hybrid DFT (HSE06) run on beryllium telluride (BeTe) (space group P-3m1) finished: theoretical energy band gap = 2.65 eV; vs experiment: BeTe (F-43m): band gap 2.8 eV (indirect)
r2SCAN+U run on InCo4O8 (space group F-43m) finished: formation enthalpy = -1.20 eV atom⁻¹
DFT (r2SCAN) run on ArTl2PdF6 (space group I4/mmm) finished: net magnetic moment μ = 0.00 μB per atom
DFT (r2SCAN) run on Pd2CeAs2 (space group I4/mmm) finished: theoretical energy band gap = 0.00 eV
r2SCAN linear response run on FeMgCsS3 (space group Cmcm) finished: magnon velocity from linear response = 47.8 km/s
DFT (PBEsol) run on Be2Ir5MgB2 (space group Cmmm) finished: mean atomic volume = 11.8 Å^3/atom
r2SCANh run on tetragonal perovskite strontium stannate finished: net magnetic moment μ = 0.00 μB per atom
r2SCAN+rVV10 run on InCuCs2Cl6 (space group I4/mmm) finished: formation enthalpy = -1.72 eV atom⁻¹
DFT (PBE) run on sodium thioantimonite (Na3SbS3) (space group R3m) finished: formation enthalpy = -0.80 eV atom⁻¹
r2SCAN+U fit to orders run on VTiF6 (space group P312) finished: width of the magnon spectrum from mapping the energies of magnetic orders onto a spin model = 26 meV, Curie-Weiss temperature from energy mapping = 112 K, spin-wave stiffness constant from a fit to the energies of magnetic configurations = 111 meV Å²
r2SCANh run on Co2LiO4 (space group P2/m) finished: formation enthalpy = -1.48 eV atom⁻¹
hybrid DFT (HSE06) run on ScLiRb2F6 (space group Fm-3m) finished: theoretical E_g^dir = 9.40 eV
DFT (r2SCAN) run on ZnK2SiO4 (space group Pc) finished: net magnetic moment μ = 0.00 μB per atom
DFT (r2SCAN) run on ordered BaHf0.5Ti0.5O3 (space group P4mm) finished: mass density = 7.18 g/cc, energy above the convex hull of competing phases = 2 meV/atom, energy of cohesion = 6.75 eV atom⁻¹
DFT (PBE) run on Sc3Y2O7 (space group C2/m) finished: mean atomic volume = 12.1 Å^3/atom
HSEsol run on Rb3Sb7 (space group R3m) finished: theoretical energy band gap = 1.59 eV